HSE predicts that NiAgCu2 (I4/mmm) has a density of states within about 0.2 eV of the Fermi level of 0.264 states/eV per atom and a mean Fermi velocity of 9.429 10⁵ m/s.